hydroxylated m-HfO₂(-111) with terminal and bridging OH coverages of 2.3 and 2.3 nm⁻², Si atom (in C4H12NSi; bonded to 2 H and N, and to O of the surface) of the adsorbed product of the step O-H* + SiH2(NEt2)2 → O-SiH2(NEt2)* + HNEt2, areal coverage of 0.76 per square nanometer / r²SCAN ΔSCF on r²SCAN+rVV10 geometries (remark: its lab check passed, but had no case like this; the product may have lower forms) / Si 2p3/2 core ionization energy (relative to the vacuum level of the surface with no adsorbate, calibrated using one experimental peak) 106.17 eV
bare 2×2 adatom–rest-atom reconstructed (111) face of Si, surface Si atom (bonded to 3 Si, and to Cl of the adsorbate; 0.2 Å above the adsorbate-free surface's top heavy atom) beside reacted SiMe3Cl (split into C3H9Si (on Si) and Cl (on Si)), areal coverage of 0.65 per square nanometer / PBEsol ΔSCF on r²SCAN+rVV10 geometries (remark: its lab check passed, but had no case like this; the real surface's full reconstruction is left out; other products may be lower) / Si 2p3/2 core ionization energy (relative to the vacuum level of the surface with no adsorbate, calibrated using one experimental peak) 105.14 eV / ΔBE(Si 2p3/2) vs. the substrate peak 0.91 eV